Computed values

Q: What does vdW-DF-cx give for CCaO3 [C2/m, No. 12]?
A: The theoretical energy gap is 4.45 eV.

Q: What does GW (G₀W₀@r2SCAN) give for Tl2PtBr2Cl4 [I4/mmm]?
A: The theoretical energy gap is 3.16 eV.

Task: estimate the PBEsol+DMFT result for CoCr2SnO6 [R3].
Answer: theoretical energy gap 2.75 eV

Q: What does MS2 give for Cs2PdPt2Se4 [Fmmm, No. 69]?
A: The theoretical energy gap is 1.10 eV.

Task: estimate the HSE06 result for Ag2Al2SSe2Te [C2, No. 5].
Answer: theoretical energy gap 2.32 eV

Q: What does HSE06 give for GeNi2Pd [P4/mmm, No. 123]?
A: The theoretical energy gap is 0.00 eV.

Task: estimate the r2SCANh result for HgMgP4Pb2 [I-4, No. 82].
Answer: theoretical energy gap 0.31 eV

Q: What does LDA give for LiF [I4/mmm]?
A: The theoretical energy gap is 6.95 eV.
Measurements on LiF (NaCl structure, Fm-3m) find a band gap of 13.6 eV.

Task: estimate the HSE06 result for L12 FePd3 [Pm-3m] (+4.5% biaxial strain in the (110) plane).
Answer: theoretical energy gap 0.00 eV
Measurements on unstrained FePd3 (Pm-3m) find a band gap of 0 eV (a metal, no gap).

Task: estimate the HISS result for AuCuNi2 [C2/m, No. 12].
Answer: theoretical energy gap 0.00 eV

Task: estimate the PBEsol result for AsIn4N2P [I-4, No. 82].
Answer: theoretical energy gap 0.00 eV

Q: What does GW (G₀W₀@r2SCAN) give for As6Ga5In3P2 [R3m, No. 160] (+3.6% shear strain between [1-100] and [0001])?
A: The theoretical energy gap is 0.76 eV.

Q: What does PBEsol+D3(BJ) give for Li2SiSrTe4 [I-42m, No. 121] (+2.4% biaxial strain in the (001) plane)?
A: The theoretical energy gap is 0.36 eV.

Task: estimate the DD-RSH-CAM result for CaWO4 [P2/c] (+0.8% biaxial strain in the (100) plane).
Answer: theoretical energy gap 6.49 eV

Q: What does WC give for As2Be2Ca [P-3m1, No. 164]?
A: The theoretical energy gap is 0.59 eV.

Task: estimate the r²SCAN result for O4ScTa [C2/c, No. 15].
Answer: theoretical energy gap 4.27 eV